Simulation summary

Compound, Case, Method, Partial charge of the reacting W atom at the transition state from Bader analysis [e], Partial charge of the reacting C atom at the transition state from Bader analysis [e], Partial charge of the reacting H atom at the transition state from Bader analysis [e]
pristine W(110), "reaction HfCp(NMe2)3 → C11H22HfN3* + H* (by C-H scission; HfCp(NMe2)3 = (cyclopentadienyl)tris(dimethylamido)hafnium) at a full inhibitor layer of benzotriazole (bound by benzotriazole → C6H5N3*; 2.0 per nm²), less one molecule per cell,, 1.48 nm² supercell", r²SCAN+rVV10, 0.22, -0.46, -0.12